Calculated properties

[r2SCAN+rVV10 with HSE06 band edges] HgZn₃Se₄ in Pmn2₁, no. 31, missing Hg atom (v_Hg) (remark: further charges may be stable): unpaired electron number in the q = +2 state = 0.00, unpaired electron number in the q = -1 state = 1, unpaired electron number in the q = -2 state = 0.00
[r2SCAN+rVV10 with HSE06 band edges] Sr₃Al₂As₄ in C2/c, no. 15, Al interstitial (Alᵢ): unpaired electron number in the q = +3 state = 0.00, unpaired electron number in the q = +2 state = 1, unpaired electron number in the q = +1 state = 0.00, unpaired electron number in the q = 0 state = 1, unpaired electron number in the q = -1 state = 0.00, unpaired electron number in the q = -2 state = 1
[r2SCAN with HSE06 band edges] β-ZnC₂O₄, missing O atom (v_O), site 4e at 0.36 0.71 0.64 (remark: further charges may be stable): unpaired electron number in the q = +2 state = 0.00, unpaired electron number in the q = 0 state = 0.00, unpaired electron number in the q = -1 state = 1, unpaired electron number in the q = -2 state = 2
[r2SCAN+rVV10 with HSE06 band edges] In₂Ta₃Cl₉ in C2/m, no. 12, missing Ta atom (v_Ta), site 8j at 0.13 0.4 0.14 (remark: further charges may be stable): unpaired electron number in the q = 0 state = 3, unpaired electron number in the q = -2 state = 3
[r2SCAN+rVV10 with HSE06 band edges] KNdS₂ in R-3m, no. 166, P-for-S substitution (P_S) (remark: further charges may be stable): unpaired electron number in the q = +3 state = 0.00, unpaired electron number in the q = 0 state = 1, unpaired electron number in the q = -1 state = 0.00
[r2SCAN with HSE06 band edges] chalcopyrite AgGaS₂ in I-42d, no. 122, missing S atom (v_S): unpaired electron number in the q = +2 state = 0.00, unpaired electron number in the q = 0 state = 0.00, unpaired electron number in the q = -1 state = 1, unpaired electron number in the q = -2 state = 0.00
[r2SCAN+rVV10 with HSE06 band edges] Ga₂TeS₂ in I4₁md, no. 109, missing S atom (v_S): unpaired electron number in the q = +2 state = 0.00, unpaired electron number in the q = 0 state = 0.00, unpaired electron number in the q = -1 state = 1, unpaired electron number in the q = -2 state = 0.00
[r2SCAN with HSE06 band edges] 6H-SiC in P63mc, B on Si's site, site 2b at 1/3 2/3 0.17 (remark: further charges may be stable): unpaired electron number in the q = 0 state = 1, unpaired electron number in the q = -1 state = 0.00
[r2SCAN with HSE06 band edges] AgGaSiS₄ in I-4, no. 82, Ga on the Si site (Ga_Si) (remark: further charges may be stable): unpaired electron number in the q = 0 state = 1, unpaired electron number in the q = -1 state = 0.00
[r2SCAN with HSE06 band edges] Tm₃B₅O₁₂ in Pmna, no. 53, N-for-O substitution (N_O), site 4g at 0.25 0.34 0.25 (remark: further charges may be stable): unpaired electron number in the q = 0 state = 1, unpaired electron number in the q = -1 state = 0.00
[r2SCAN with HSE06 band edges] CuGaTeS in Cc, no. 9, missing Ga atom (v_Ga): unpaired electron number in the q = -1 state = 2, unpaired electron number in the q = -2 state = 1, unpaired electron number in the q = -3 state = 0.00
[r2SCAN with HSE06 band edges] IrV3O9 in C2/c, W on V's site, site 8f at 0.12 0.1 0.18 (remark: further charges may be stable): unpaired electron number in the q = +1 state = 0.00, unpaired electron number in the q = 0 state = 1
[r2SCAN with HSE06 band edges] Sr4Cu2O7 in P21/c, Cl on O's site, site 4e at 0.31 0.73 0.19 (remark: further charges may be stable): unpaired electron number in the q = +1 state = 0.00, unpaired electron number in the q = 0 state = 1
[r2SCAN+rVV10 with HSE06 band edges] HgCd₃Cl₈ in R-3m, no. 166, Li-for-Hg substitution (Li_Hg) (remark: further charges may be stable): unpaired electron number in the q = 0 state = 1, unpaired electron number in the q = -1 state = 0.00
[r2SCAN+rVV10 with HSE06 band edges] Ba₂TiS₄ in P2₁/m, no. 11, Cl-for-S substitution (Cl_S), site 2e at 0.63 0.25 0.95 (remark: further charges may be stable): unpaired electron number in the q = +1 state = 0.00, unpaired electron number in the q = 0 state = 1
[r2SCAN with HSE06 band edges] Ti₂Ni₂GaSb in I-42d, no. 122, missing Ni atom (v_Ni): unpaired electron number in the q = +1 state = 1, unpaired electron number in the q = 0 state = 0.00